First-principles data

Task: estimate the HISS result for a (100)-oriented film of Al2Cu4Ag (around 8 Å in thickness, indices relative to the ordered structure's axes).
Answer: DOS within ~0.2 eV of E_F 0.318 states/eV per atom

Task: estimate the DFT (PBEsol) result for the (100) surface of PuRu2Si2 (space group I4/mmm) (8.2 Å film).
Answer: DOS within ~0.2 eV of E_F 2.221 states/eV per atom and spin polarization near E_F 73.38 %

Q: What does HSE06 hybrid DFT give for Sn2TaTi3(10-10) (space group P-3m1) (slab thickness = 12.1 Å)?
A: The DOS within ~0.2 eV of E_F is 0.566 states/eV per atom.

Task: estimate the vdW-DF-cx+U+SOC result for TmNi2P2 (space group I4/mmm).
Answer: DOS within ~0.2 eV of E_F 0.833 states/eV per atom, maximum site-projected spin moment 1.175 Bohr magnetons and maximum on-site orbital magnetic moment (absolute value) 2.074 Bohr magnetons

Task: estimate the DFT (PBEsol) result for BiMg5(10-10) (space group P-62m) (slab thickness = 9.6 Å) (remark: doubtful).
Answer: DOS within ~0.2 eV of E_F 0.608 states/eV per atom

Task: estimate the DFT (PBEsol) result for the (10-10) surface of Ti6CuTe2 (space group P-62m) (18.3 Å film).
Answer: DOS within ~0.2 eV of E_F 1.212 states/eV per atom

Task: estimate the r²SCAN+rVV10 result for FeZn2 (space group Cmcm).
Answer: DOS within ~0.2 eV of E_F 0.314 states/eV per atom, spin polarization near E_F -13.83 % and maximum site-projected spin moment 2.740 Bohr magnetons

Q: What does r2SCAN meta-GGA give for ZnAuTi4C2(11-20) (space group P-6m2) (slab thickness = 6.1 Å)?
A: The DOS within ~0.2 eV of E_F is 0.644 states/eV per atom.

Task: estimate the rMS-RPBEl result for Ru2Ti3(101) (space group P4/mmm) (slab thickness = 11.9 Å).
Answer: DOS within ~0.2 eV of E_F 0.717 states/eV per atom

Q: What does HISS give for NiRhLaP2(100) (space group P4/nmm) (slab thickness = 10.2 Å)?
A: The DOS within ~0.2 eV of E_F is 0.249 states/eV per atom.

Q: What does r2SCAN meta-GGA give for MoZr2Ge6(001) (space group C222) (slab thickness = 20.6 Å) (remark: doubtful)?
A: The DOS within ~0.2 eV of E_F is 0.383 states/eV per atom.

Task: estimate the HSE12s result for Cu3Ag2Co (space group P-3m1) (remark: doubtful: the cells may be in different spin or electronic states, so their differences needn't come from the stated change).
Answer: DOS within ~0.2 eV of E_F 0.242 states/eV per atom, spin polarization near E_F -9.39 % and maximum site-projected spin moment 1.965 Bohr magnetons